* Mg$_2$AuGa$_8$ (P4/mmm): r2SCAN meta-GGA calculated band gap 0.00 eV
* Ni$_5$Si (Cmmm): r2SCAN meta-GGA calculated band gap 0.00 eV
* Sr$_2$CaSn$_9$ (P4/mmm): r2SCAN meta-GGA calculated band gap 0.00 eV
* Mg4CdSe5 (P3m1): HSE06 hybrid DFT calculated band gap 2.62 eV
* MgZr6Sn (P-6m2): r2SCAN meta-GGA calculated band gap 0.00 eV
* Ra2PtThO6 (Fm-3m): HSE06 hybrid DFT calculated band gap 3.92 eV
* Mn$_6$O$_5$F$_7$ (C2): HSE06 hybrid DFT calculated band gap 0.00 eV
* LiIn(CO3)2 (R-3): HSE06 hybrid DFT calculated band gap 5.41 eV